1. O2 on clean Si0.5Ge0.5(100)-p(2×2) with buckled dimers, coverage 0.82 per nm², intact: RPBE-D3//r²SCAN+rVV10 (remark: the same calculation in r2SCAN+rVV10 missed its lab check; one random arrangement of the alloy; at best metastable, as a reacted form is lower in r2SCAN+rVV10) electronic adsorption energy ΔE_ads, exothermic negative -1.81 eV
2. ZrB2 [P6/mmm, hexagonal], AlB2-type structure, in shear on (0001) along [1-100], other stresses relaxed: r2SCAN (remark: past the first instability in r2SCAN) length of the most stretched Zr–B bond at 24.5% shear strain 2.949 angstrom, length of the most stretched Zr–B bond at 28% shear strain 3.005 angstrom, length of the most stretched Zr–B bond at 31.5% shear strain 3.061 angstrom
3. isolated system of one neutral strontium atom and one neutral lutetium atom, lowest electronic state found, classical scattering by the repulsive part of the potential, by centre-of-mass energy: scalar-relativistic LDA (remark: not checked against measurements) momentum-transfer cross section at 100 eV 5.03 Å², momentum-transfer cross section at 300 eV 3.18 Å², momentum-transfer cross section at 1000 eV 1.79 Å², momentum-transfer cross section at 3000 eV 0.998 Å²
4. NiZr2As2 [P63/mmc, hexagonal], r2SCAN structure: PBEsol ρ₀λ product along a (constant mean free path approximation) 47.1 ×10⁻¹⁶ Ω m², (ρ₀λ)_c, constant mean free path 42.8 ×10⁻¹⁶ Ω m², ρ·λ (constant-MFP model, with ρ taken as 3/Tr σ) 45.6 ×10⁻¹⁶ Ω m²
5. TiO2 in the rutile structure with La on 2 of the Ti sites and Li on 2 of the interstitial sites in 8 formula units, lowest arrangement found, stress-free, space group Ima2, the ideal rutile cell's axes a ≤ b: r²SCAN+rVV10 (remark: not checked against measurements) lattice constant a 4.869 angstrom, unit-cell dimension b 4.869 angstrom, c lattice parameter 3.325 angstrom, V/Z 38.98 Å^3, maximum lattice angle deviation from 90° 8.4 deg
6. α-cristobalite SiO2(101) with 4.9 single silanols per nm², reaction O-SiMe2(NMe2)* + H → O-SiMe2* + HNMe2 (ligand's removal by a hydrogen atom; following O-H* + SiMe2(NMe2)2 → O-SiMe2(NMe2)* + HNMe2; the grafted Si is bonded to one O of the surface), 1.63 nm² cell: RPBE//r²SCAN+rVV10 (remark: not checked against measurements) adsorption energy of the reactant before it reacts (negative values mean binding) 0.10 eV, overall reaction energy, from separated reactants to separated products -0.43 eV
7. polar orthorhombic Hf0.5Zr0.5O2 (space group Pca2_1) with 6.25% of the cations replaced by Y and 6.25% by Ta, stress-free, one quasi-random Hf14Zr14Y2Ta2O64 cell, uniform polarization reversal through the tetragonal structure: r2SCAN (remark: the same calculation in r2SCAN+rVV10 missed its lab check; real films switch at far lower fields) forward intrinsic coercive field (maximum-slope estimate from the switching path) 13.5 MV/cm, intrinsic coercive field from the maximum slope of the switching path, backward 11.5 MV/cm
8. single Si adsorbate per surface cell on the (010) surface of MnP-type NiSi, 114 Å² surface cell: PBEsol + Boltzmann transport (remark: the same calculation in r2SCAN missed its lab check on pure metals) surface diffuseness 1 − p (0 = fully specular) 0.827, resistivity increase due to surface scattering times film thickness, per surface, for thick films, averaged over the direction of current flow 17.98 μΩ cm nm, surface-scattering contribution to the resistivity–thickness product per surface, thick-film limit, current along [100] 14.18 μΩ cm nm, surface-scattering contribution to the resistivity–thickness product per surface, thick-film limit, current along [001] 21.79 μΩ cm nm, diffuse scattering cross-section per defect, σ_diff 49.4 Å², increase in ρt over the clean surface, normalized to 1 defect per nm² 10.73 μΩ cm nm
9. amorphous phase of InGaZnO4 (270 K/ps quench), Zn atom (neighbours O at 1.90, 2.03 and 2.09 Å; H at 1.60 Å; nearest metal Zn at 2.60 Å; 1.6 Å from the defect) at an O vacancy holding one H (charge -1; as H on metal; the missing O was bonded to 1 In, 1 Ga and 2 Zn; nearest metals Zn at 1.8 Å, In at 2.0 Å, Ga at 2.2 Å, Zn at 2.3 Å and In at 3.4 Å): LAK ΔSCF on r²SCAN geometries (remark: not checked against measurements; a learned potential made the glass; it may ionize in a larger cell; metals trap two of the electrons, and in HSE06 such forms are almost never as stable as charge +1; includes a lasting rearrangement of the glass; without the cell's charged background, about 0.2 eV higher per unit of positive charge) ΔEB(Zn 2p) with respect to the pristine-film Zn average 0.00 eV
10. oxygen vacancy in 3:1:1 amorphous In-Ga-Zn oxide (In:Ga:Zn cation ratio), mean over O sites bonded to 2 In + 1 Ga + 1 Zn: r2SCAN (remark: a learned potential made the glass; not checked against measurements) E − ⟨E⟩ over O sites at q = +2 -0.08 eV
11. W(110) surface reaction step N(CH3)2(s) + HCOOH(s) → HN(CH3)2(s) + HCOO(s), with (s) denoting an adsorbed surface species: optB88-vdW//rev-vdW-DF2 (remark: not checked against measurements) energy change of the surface reaction, each species adsorbed on its own -0.39 eV
12. aqueous conversion of [Si(C6H6O7)(OH)3]⁻ (trigonal bipyramidal, singlet, ligand bound by 1 alcohol O and 1 carboxyl O, protonated at carboxyl O ×2) to [Si(C6H5O7)(OH)2]⁻ (tetrahedral, singlet, ligand bound by 1 alcohol O and 1 carboxyl O, protonated at carboxyl O), balanced by liquid water; ligand, in any protonation state: citrate: ωB97M-V/SMD//B3LYP-D4 with no outer waters (remark: not checked against measurements) standard-state Gibbs free energy change (25 °C) 4.1 kJ/mol
13. amorphous HfO2 with 6.7 F/nm², reaction Hf(acac)3* + F* → Hf vacancy + HfF(acac)3(g) at a top Hf atom (originally bonded to 5 F and 1 O), 1.19 nm² cell: HSE06-D3(BJ)//r²SCAN+rVV10 (remark: not checked against measurements; a state may be metastable; crowded by its periodic images; one patch of a glass that a learned potential made; the surface is metastable, as it has a lower form) desorption energy (E_des) of the etch product 4.71 eV
14. gas-phase abstraction Si(CH3)3(N(CH3)2) + CH3 → Si(CH2)(CH3)2(N(CH3)2) + CH4: transition-state theory with Eckart tunneling on PBE0-D3(BJ)//ωB97X-D3(BJ) log10 of the high-pressure-limit rate constant (cm³ molecule⁻¹ s⁻¹) at 100 °C -17.3, log10 of the high-pressure-limit rate constant (cm³ molecule⁻¹ s⁻¹) at 200 °C -16.5, log10 of the high-pressure-limit rate constant (cm³ molecule⁻¹ s⁻¹) at 300 °C -16.0, log10 of the high-pressure-limit rate constant (cm³ molecule⁻¹ s⁻¹) at 400 °C -15.5
15. reaction Al(N(CH3)2)Cl* → AlCl* + N(CH3)2* on Al-terminated θ-CuAl2(001): RPBE//rev-vdW-DF2 (remark: the surface itself rearranges) reaction barrier measured from the adsorbed reactant 0.92 eV
16. AlZr3 [Pm-3m, cubic], N_i defect: RPBE + defect scattering theory (remark: not checked against measurements) dρ_0/dc (c → 0) 35.5 μΩ cm per at.%
17. amorphous multicomponent oxide with In, Ga and Zn cations in a mole ratio of 4:2:3, Zn atom (neighbours O at 1.92, 1.97 and 2.04 Å; H at 1.74 Å; nearest metal Zn at 3.02 Å; 1.74 Å from the defect) at an O vacancy holding one H (charge -1; as H on metal; the missing O was bonded to 2 In and 2 Zn; nearest metals Zn at 1.8 Å, Zn at 1.9 Å, In at 2.1 Å, In at 2.5 Å and Zn at 3.6 Å): r2SCAN (remark: not checked against measurements; a learned potential made the glass; it may ionize in a larger cell; metals trap two of the electrons, and in HSE06 such forms are almost never as stable as charge +1; without the cell's charged background, about 0.2 eV higher per unit of positive charge; with the core hole its sign may differ) initial-state Zn 1s core-level shift (CLS) from the mean Zn binding energy in the defect-free film 0.43 eV, initial-state Zn 1s core-level shift (CLS) from the same atom's binding energy in the pristine structure 0.87 eV
18. Al(CH3CH(CH2)CH3)2(N(CH3)2) adsorbed on Al-terminated Al3Ti(110): r²SCAN+rVV10//rev-vdW-DF2 (remark: the same calculation in rev-vdW-DF2 missed its lab check on binding energies) free energy of adsorption with harmonic vibrational contributions at 200 °C and 10 Pa -0.42 eV, free energy of adsorption with harmonic vibrational contributions at 300 °C and 10 Pa -0.11 eV, free energy of adsorption with harmonic vibrational contributions at 400 °C and 10 Pa 0.20 eV
19. isolated system of one neutral palladium atom and one neutral lead atom, lowest electronic state found, relative to the separate atoms: scalar-relativistic r²SCAN (remark: not checked against measurements; lacks spin-orbit coupling, which matters here) potential energy of interaction with the atoms 2 Å apart 0.391 eV, potential energy of interaction with the atoms 2.2 Å apart -1.929 eV, potential energy of interaction with the atoms 2.4 Å apart -2.537 eV
20. SiCl4 adsorbed on 4H-SiC(0001), with one H on each top Si atom, coverage 1.02 per nm², intact: CCSD(T)-corrected RPA+rSE//r²SCAN+rVV10 (remark: not checked against measurements; the cluster correction is less sure than usual) electronic adsorption energy ΔE_ads, exothermic negative -0.26 eV
21. an isolated pair of neutral As and Ta atoms, lowest electronic state found, positive if the Ta end is positive: scalar-relativistic r²SCAN dipole moment function μ(R) at R = 0.8 Å 3.31 D, dipole moment function μ(R) at R = 0.9 Å 3.00 D, dipole moment function μ(R) at R = 1 Å 0.41 D, dipole moment function μ(R) at R = 1.1 Å 0.58 D, dipole moment function μ(R) at R = 1.2 Å -1.37 D, dipole moment function μ(R) at R = 1.3 Å -0.83 D
22. wurtzite GaN with 8.33% Y on the cation sublattice, stress-free, one quasi-random Ga44Y4N48 cell, uniform polarization reversal through the layered hexagonal structure: LDA spontaneous polarisation along c, taken as half the switched charge 129.5 μC cm⁻²
23. amorphous In-Ga-Zn oxide (In:Ga:Zn = 5:1:3), O atom (bonded to 1 In, 1 Ga and 2 Zn; 3.58 Å from the defect) at an O vacancy (charge 0; the missing O was bonded to 1 Ga and 2 Zn; nearest metals Ga at 1.6 Å, Zn at 1.7 Å, Zn at 1.8 Å, In at 3.0 Å and Ga at 3.4 Å): LAK on r²SCAN geometries (remark: such values missed their lab check; a learned potential made the glass) ¹⁷O quadrupolar coupling constant C_Q -4.10 MHz
24. the gas-phase reaction TaCl2 → TaCl + Cl: a collision-limit estimate on ωB97M-V//PBE0-D3(BJ) (remark: not checked against measurements; unsure, as CCSD(T) disagrees; a ground state's spin is unsure; spin-orbit coupling is treated only roughly; the program warned about an electronic state) upper-bound log10 k(p→∞) at 200 °C, with k in s⁻¹ -39.9, upper-bound log10 k(p→∞) at 300 °C, with k in s⁻¹ -30.1, upper-bound log10 k(p→∞) at 400 °C, with k in s⁻¹ -23.2